Computed values

NbMo4, (010) film, about 9 Å thick ({110} on the underlying cubic axes) by SG4 → electronic density of states near the Fermi level (within about 0.2 eV) 0.856 states/eV per atom
MgPtAgGa(110) surface (F-43m), 6.7 Å film by HSE (remark: doubtful) → electronic density of states near the Fermi level (within about 0.2 eV) 0.288 states/eV per atom
Ta2NbWC2 (P3m1) by OFR2 → electronic density of states near the Fermi level (within about 0.2 eV) 0.326 states/eV per atom
BaAl2Ge2(100) surface (I4/mmm), 6.4 Å film by DFT-LDA (remark: doubtful) → electronic density of states near the Fermi level (within about 0.2 eV) 0.411 states/eV per atom
ScHfCoZn(110) surface (P4mm), 6.7 Å film by r²SCAN+rVV10 → electronic density of states near the Fermi level (within about 0.2 eV) 0.577 states/eV per atom, spin polarisation near the Fermi level 1.90 %, maximum site-projected spin moment 1.450 μB
Mg3Ga2Al, (010) film, about 7 Å thick ({001} on the underlying tetragonal axes) by PBEsol+D3(BJ) → electronic density of states near the Fermi level (within about 0.2 eV) 0.433 states/eV per atom
AlGeTe3 (Cmc21), sheet, 1 layer by rev-vdW-DF2 → electronic density of states near the Fermi level (within about 0.2 eV) 0.411 states/eV per atom
L12 TaRh3 by vdW-DF3-opt1 → electronic density of states near the Fermi level (within about 0.2 eV) 0.535 states/eV per atom, Fermi velocity averaged over the Fermi surface 5.309 10⁵ m/s
Nb2W6Mo3(110) surface (C2/m), 8.8 Å film by GGA-PBEsol → electronic density of states near the Fermi level (within about 0.2 eV) 0.841 states/eV per atom
MgCu3Ga2(10-10) surface (P6_3/mmc), 3.6 Å film by HISS (remark: doubtful) → electronic density of states near the Fermi level (within about 0.2 eV) 0.292 states/eV per atom
Pt2Pd3Cu (P4/mmm), (110) surface, 5.8 Å film by HSEsol → electronic density of states near the Fermi level (within about 0.2 eV) 0.555 states/eV per atom
Mg4ZnGa (P4/mmm) by r²SCAN → electronic density of states near the Fermi level (within about 0.2 eV) 0.358 states/eV per atom
nickel digermanide(311) surface (Fm-3m), 8.5 Å film by DFT-LDA → electronic density of states near the Fermi level (within about 0.2 eV) 0.405 states/eV per atom
BaY3Ru(001) surface (Pmma), 19.9 Å film by BLYP → electronic density of states near the Fermi level (within about 0.2 eV) 1.098 states/eV per atom
MnNiSn(11-20) surface (P6_3/mmc), 8.6 Å film by TM → electronic density of states near the Fermi level (within about 0.2 eV) 0.662 states/eV per atom, spin polarisation near the Fermi level -28.04 %, maximum site-projected spin moment 3.820 μB
Ti3Mo2Zn(101) surface (P4/mmm), 9.0 Å film by HSE (remark: doubtful: the average over energy may be far from the value at the Fermi level itself, and can even change the other way) → electronic density of states near the Fermi level (within about 0.2 eV) 0.729 states/eV per atom
CrMoCN(11-20) surface (P-3m1), 5.5 Å film by GGA-PBEsol → electronic density of states near the Fermi level (within about 0.2 eV) 0.610 states/eV per atom, spin polarisation near the Fermi level 3.60 %
Mg6Ir2Rh, (0001)-oriented film, about 8 Å thick (on the ordered crystal's own axes), with Ag for the outermost Mg by r²SCAN → electronic density of states near the Fermi level (within about 0.2 eV) 0.547 states/eV per atom
Y4Sc3 (I4/mmm) by optPBE-vdW → electronic density of states near the Fermi level (within about 0.2 eV) 1.669 states/eV per atom
TiAu2Cu(110) surface (P4/mmm), 6.3 Å film by GGA-PBEsol → electronic density of states near the Fermi level (within about 0.2 eV) 0.766 states/eV per atom, spin polarisation near the Fermi level -1.73 %, maximum site-projected spin moment 0.093 μB
Pd8SbSe2 (C2/m), (110) surface, 7.7 Å film by r²SCAN → electronic density of states near the Fermi level (within about 0.2 eV) 0.526 states/eV per atom
SrPdNiZn(11-20) surface (R3m), 6.4 Å film by HSE → electronic density of states near the Fermi level (within about 0.2 eV) 0.467 states/eV per atom
ScAuAg, (110)-oriented film, about 7 Å thick, with Pd for the outermost Ag by GGA-PBEsol (remark: doubtful) → electronic density of states near the Fermi level (within about 0.2 eV) 0.600 states/eV per atom
Y2CuGa, (110) film, about 7 Å thick, with Al for the outermost Ga by SOGGA → electronic density of states near the Fermi level (within about 0.2 eV) 0.735 states/eV per atom